DFT results

When vanadium on the Ti site in In5Ti2 (P4/mbm) (1 out of 8) is calculated with HSE06, the substitution energy is 0.72 eV. When PtIn5 (Fmmm) is calculated with HISS, the density of states within about 0.4 eV of the Fermi level is 0.178 states/eV per atom.